Computed values

CoFe (No. 221), uniaxial [111] strain of -2% by EAM (force field) → strain energy 4.892 meV/atom, uniaxial tensile stress (negative in compression) -7.132 GPa
ScCu₂InO₄ (No. 12), (100) plane strained biaxially by +1.2% by PBEsol → strain energy 1.972 meV/atom, direction-averaged in-plane stress σip (positive for tension) 2.224 GPa
InAlNSb (No. 160), (0001) plane strained biaxially by -2% by MACE-MPA-0 (machine-learned potential) → strain energy 3.947 meV/atom, direction-averaged in-plane stress σip (positive for tension) -1.448 GPa
Ga₂NP (No. 156), +3% biaxial strain parallel to (0001), zero out-of-plane strain by r2SCAN+rVV10 (remark: doubtful: it includes the strain energy of another functional's geometry) → strain energy 46.09 meV/atom
In₂PAs (No. 160), +2.4% biaxial strain parallel to (112̄0), zero out-of-plane strain by GFN1-xTB (tight binding) → strain energy 12.33 meV/atom, direction-averaged in-plane stress σip (positive for tension) 2.890 GPa
Hf2WMo3N6 (P3m1), -2.25% biaxial strain in the (0001) plane by PET-OMAD-S (machine-learned potential) → strain energy 17.78 meV/atom, direction-averaged in-plane stress σip (positive for tension) -13.10 GPa
Sc₂InGaO₆ (No. 146), [0001], [112̄0] shear strain component = +4.5% by PBEsol → strain energy 5.494 meV/atom, stress in shear 3.446 GPa
Ba₂TiSnO₆ (No. 123), uniaxial [110] strain of +1.5% by PBEsol → strain energy 2.221 meV/atom, uniaxial tensile stress (negative in compression) 3.787 GPa
double perovskite LiSr2ReO6 (Fm-3m), +3% uniaxial strain along [111] by PET-MAD-S 1.6 (machine-learned potential) → strain energy 5.877 meV/atom, uniaxial tensile stress (negative in compression) 5.122 GPa
Sn4GeS5Se5 (P3m1), -3% uniaxial strain along [11-20] by PBE+D3(BJ) → strain energy 6.850 meV/atom, uniaxial tensile stress (negative in compression) -3.186 GPa
Ba₄HfO₆ (No. 167), +1.5% uniaxial deformation along [0001], cell otherwise fixed by SevenNet-l3i5 (machine-learned potential) → strain energy 2.419 meV/atom, uniaxial tensile stress (negative in compression) 2.676 GPa
K₄AgAuBi₂ (No. 12), (100) plane strained biaxially by +1% by PBE+D3(BJ) → strain energy 0.586 meV/atom, direction-averaged in-plane stress σip (positive for tension) 0.265 GPa
Cd₆ZnS₇ (No. 119), (110) plane strained biaxially by -2% by Stillinger-Weber (force field) → strain energy 7.437 meV/atom, direction-averaged in-plane stress σip (positive for tension) -2.571 GPa
NaLaTi₂O₆ (No. 123), (110) plane strained biaxially by -1% by r2SCAN → strain energy 2.986 meV/atom, direction-averaged in-plane stress σip (positive for tension) -3.935 GPa
MnGeO₃ ilmenite, uniaxial [0001] strain of -1.2% by PBEsol → strain energy 0.927 meV/atom, uniaxial tensile stress (negative in compression) -2.340 GPa
4H-Ge, (101̄0) plane strained biaxially by -3% by PBEsol → strain energy 19.88 meV/atom, direction-averaged in-plane stress σip (positive for tension) -4.926 GPa
Pt₃Ni₃Ge₂Si (No. 6), -4.5% biaxial strain parallel to (001), zero out-of-plane strain by PET-OMat-S (machine-learned potential) → strain energy 75.16 meV/atom, direction-averaged in-plane stress σip (positive for tension) -22.15 GPa
tetragonal BaTiO₃ (No. 99), (110) plane strained biaxially by +3% by LDA → strain energy 21.18 meV/atom, direction-averaged in-plane stress σip (positive for tension) 8.524 GPa
Hf3Zr2S10 (P-3m1), +4.5% shear strain between [1-100] and [11-20] by PBE+D3(BJ) → strain energy 7.939 meV/atom, stress in shear 2.607 GPa
Ni₂Cu (No. 139), (001) plane strained biaxially by +1% by MEAM (force field) → strain energy 1.329 meV/atom, direction-averaged in-plane stress σip (positive for tension) 1.868 GPa
Zn₅S₃Se₂ (No. 160), (101̄0) plane strained biaxially by -1.5% by LDA → strain energy 4.178 meV/atom, direction-averaged in-plane stress σip (positive for tension) -2.111 GPa
LaYAl2O6 (I-42m), +1.6% uniaxial strain along [100], other dimensions held by SevenNet-0+D3(BJ) (machine-learned potential) → strain energy 2.619 meV/atom, uniaxial tensile stress (negative in compression) 4.877 GPa
InScZnO₄ (No. 160), uniaxial [112̄0] strain of -2% by SevenNet-l3i5 (machine-learned potential) → strain energy 2.244 meV/atom, uniaxial tensile stress (negative in compression) -2.755 GPa
O1-NiO₂ (No. 164), (0001) plane strained biaxially by +0.75% by r2SCAN+rVV10 → strain energy 1.575 meV/atom, direction-averaged in-plane stress σip (positive for tension) 3.469 GPa